HISS run on N_O in a-InGaZnO4 (cooling rate 270 K/ps) (remark: a learned potential made the glass; not checked against measurements, and a related check on crystals missed; the sites that gave a value needn't be typical) finished: std. dev. of ΔEr among sites (O vacancy filling, reactant ½N2, charge state 0 to -1, Fermi level at the CB minimum) = 0.59 eV, std. dev. of ΔEr among sites (O vacancy filling, reactant ½N2, charge state +2 to -1, Fermi level at the CB minimum) = 1.08 eV
rev-vdW-DF2 run on MoCl5 adsorbed on Mo(110) already carrying 10.7 NH adsorbates per square nanometre, 1.12 nm² cell (remark: this method missed its lab check on clean surfaces; the layer rearranges into a higher form than its reference, and a lower one may exist; an adsorbed state may be short-lived; it may split as it lands) finished: change in E_ads with respect to the pristine surface (positive = less strongly bound) = 3.31 eV
rev-vdW-DF2//r2SCAN+rVV10 run on hydroxylated α-cristobalite SiO2(101) (single silanols, 4.9 OH/nm²), reaction O-AlMe2* + OH → O-AlMe(OH)* + Me (ligand's substitution by a radical; following O-H* + AlMe3 → O-AlMe2* + CH4; the grafted Al is bonded to one O and one OH of the surface), 1.63 nm² cell (remark: not checked against measurements) finished: ΔE‡ relative to separated reactants = -2.22 eV, reverse barrier (from an intermediate) = 0.31 eV, overall barrier Eb (biggest climb from any state to a downstream state, up to and including desorption) = 0.21 eV
DFT (r2SCAN) run on TiAl3 (I4/mmm), N trapped at a vacancy of Al, the lowest of the inequivalent Al sites, N next to 3 Al and 2 Ti finished: lowest of the three local vibrational mode energies of N (host atoms fixed) = 48 meV, intermediate ħω of the three localized N modes in a rigid host lattice = 56 meV, vibrational quantum hν of N in a rigid host (stiffest of three modes) = 78 meV
DFT (r2SCAN) run on Si (Fd-3m, no. 227), 90° Shockley partials, Burgers vector 1/6⟨112⟩, line along ⟨110⟩, glide plane (111), core structure: glide set, with the single-period reconstruction, dipole array with cores 19 Å apart (remark: not checked against measurements) finished: Ec at r0 = b = 0.125 eV/Å, E_core + Eel + ESF per unit length of dislocation = 0.598 eV/Å, Kb²/4π = 0.214 eV/Å, dislocation formation volume per unit length = -0.4 Å³/Å
DFT (r2SCAN) run on amorphous mixed oxide of indium, gallium and zinc in the atomic proportions 2:1:2, In atom (bonded to 6 O; 3.49 Å from the defect) at an O vacancy holding one H (charge -1; as H on metal; the missing O was bonded to 1 In, 1 Ga and 2 Zn; nearest metals Ga at 1.5 Å, In at 1.9 Å, Zn at 2.2 Å, In at 3.0 Å and In at 3.6 Å) (remark: not checked against measurements; a learned potential made the glass; metals trap two of the electrons, and in HSE06 such forms are almost never as stable as charge +1; without the cell's charged background, about 0.2 eV higher per unit of positive charge; with the core hole its sign may differ) finished: In 1s BE shift (initial state only) vs. mean In BE of the defect-free film = -0.27 eV, defect-induced initial-state shift in the In 1s binding energy of the same atom = -0.24 eV
r2SCAN-D4//PBE0-D3(BJ) run on gas-phase reaction Y(iPr-fmd)3 → Y(iPr-fmd)2 + iPr-fmd, iPr-fmd: N,N'-diisopropylformamidinato (remark: not checked against measurements; the functionals disagree widely) finished: bond-breaking enthalpy at 298 K = 477.2 kJ mol⁻¹
r2SCAN-D4//ωB97X-D3(BJ) run on gas-phase ion-pair formation e⁻ + HfCl4(SMe2) → HfCl3(SMe2)⁺ + Cl⁻ + e⁻ (remark: not checked against measurements) finished: thermochemical threshold Eth(0 K) = 7.27 eV